Computed values

formula & space group & system & method & remark & result \\
\hline
N₂SiZn & P3m1 & - & DFT (PBEsol) & - & second-order elastic constant C13 91.30 GPa; second-order elastic constant C33 401.7 GPa; second-order elastic constant C44 73.33 GPa \\
Al₂As₃Ga & - & thin film exposing the (010) face, approximately 12 Å thick, {110} in cubic notation & MS2 & - & IP 5.40 eV \\
Co₂Mn₃Ni₇ & P2/m & - & r2SCAN+rVV10 & - & density of states within about 0.4 eV of the Fermi energy 0.627 states/eV per atom; spin polarization ratio near the Fermi energy -40.46 %; maximum local spin moment 3.543 μ_B \\
Sc2InN3 & P-3m1 & Hg substituting for In, under +3% of biaxial strain in the (0001) plane ({111} on the underlying cubic axes), 1 in 4 & DFT-LDA & - & substitution energy E_sub 3.00 eV \\
Sb & - & (10-11) film, about 11 Å thick, with Sn for the outermost Sb & DFT (PBE) & doubtful: the cells may differ in a second way, such as a distortion that only some of them made, so their differences needn't come from the stated change & workfunction 4.38 eV \\
ordered Ge₀.₅Si₀.₅O₂ & Cmmm & (1 0 0) facet, 12.3 Å slab & rSCAN & doubtful: it includes the strain energy of another functional's geometry & surface formation energy 1.36 J/m² \\
ordered SnSe₀.₂₅S₁.₇₅ & - & two-dimensional structure & WC & doubtful: it includes the strain energy of another functional's geometry & alloy formation energy referenced to the corresponding SnS₂ and SnSe₂ sheets 2.581 meV atom⁻¹ \\
Sc3InGa2N6 & C2 & - & DFT (PBE) & - & E_f -0.84 eV per atom \\